Calculations on NaBeSb in No. 194 with PET-OMat-S+D3(BJ) (machine-learned potential) yield a formation energy of -0.14 eV per atom.
With rSCAN, we obtain for ZnCd2Se3 in No. 24 (remark: doubtful: it includes the strain energy of another functional's geometry) a formation energy of -0.64 eV per atom.
Calculations on Nb4ZnSnC2 in No. 187 with HSE06 yield a formation energy of -0.51 eV per atom.
With rVV10, we obtain for Sn3SeS5 in No. 146 a formation energy of -0.46 eV per atom.
Calculations on ZrWNb2 in No. 225 with MACE-MPA-0 (machine-learned potential) yield a formation energy of 0.09 eV per atom.
With AM05, we obtain for Ca8AgAu3 in No. 89 a formation energy of -0.44 eV per atom.
With r2SCAN, we obtain for SnSi3Ge2N8 in Pm (remark: doubtful: two programs disagree under PBEsol) a formation energy of -0.57 eV per atom.
Calculations on Cu3AuInSn in No. 156 with LDA (remark: doubtful: it includes the strain energy of another functional's geometry) yield a formation energy of 0.05 eV per atom.
With MACE-MPA-0 (machine-learned potential), we obtain for ordered SnS0.25Se1.75 in No. 156 (remark: doubtful: it includes the strain energy of another functional's geometry) a formation energy of -0.34 eV per atom.
Calculations on CaAl2S4 (calcium thioaluminate) in No. 97 with PBEsol yield a formation energy of -1.40 eV per atom.
With r2SCAN+SOC, we obtain for SrAgPdGe2 in No. 119 a formation energy of -0.52 eV per atom.
Calculations on Cr3Si-type V3Pt with PBEsol yield a formation energy of -0.45 eV per atom.
With r2SCAN+D4, we obtain for CdNSe3 in No. 148 (remark: doubtful: it includes the strain energy of another functional's geometry) a formation energy of 0.18 eV per atom.
Calculations on MgZn2SSe2 in No. 156 with HSE06 (remark: doubtful: it includes the strain energy of another functional's geometry) yield a formation energy of -0.85 eV per atom.
Calculations on Mg4Te5O3 in No. 146 with LDA yield a formation energy of -1.09 eV per atom.
With HSE06+D3(BJ), we obtain for HfTi2Se6 in No. 148 a formation energy of -1.35 eV per atom.
With PBEsol, we obtain for Mn2CuMoO6 in No. 146 a formation energy of -1.51 eV per atom.
With r2SCAN+SOC, we obtain for W3TiV2C6 in P3m1 a formation energy of -0.25 eV per atom.
Measurements on Na2Ti2O5 (phase not stated) find a formation enthalpy of -2539.7 kJ/mol (298 K). Calculations on Na2Ti2O5 in C2/m with RPA@r2SCAN yield a formation energy of -2.79 eV per atom.
Calculations on YAsO2F2 in No. 115 with r2SCAN yield a formation energy of -2.69 eV per atom.
Calculations on GaB3N4 in No. 6 with r2SCAN yield a formation energy of -0.83 eV per atom.
With PBEsol, we obtain for TiNbMoAl5 in P4/mmm a formation energy of -0.27 eV per atom.
Calculations on Mo3S2Te4 in No. 156 with LDA (remark: doubtful: it includes the strain energy of another functional's geometry) yield a formation energy of -0.30 eV per atom.
With RPA@r2SCAN, we obtain for HfZrN2O in No. 107 a formation energy of -2.22 eV per atom.